First-principles data

Crystal; Symmetry; Functional; Universal anisotropy index
CoAl2; I4/mmm, tetragonal; DFT (r2SCAN); 2.1
Ca2PtSn; P21/m, monoclinic; DFT (r2SCAN); 3.3
V4MoFe; P4/mmm; DFT (r2SCAN); 1.1
CaYRu4; F-43m, cubic; DFT (r2SCAN); 0.20
LaNb6Sn5; R-3m; DFT (r2SCAN); 0.27
Ca2Cu4Ga3Ge; P-4m2; DFT (r2SCAN); 0.75
BaIn8; I4/mmm, tetragonal; DFT (r2SCAN); 1.6
Ti2IrAu; P4/mmm, tetragonal; DFT (r2SCAN); 0.97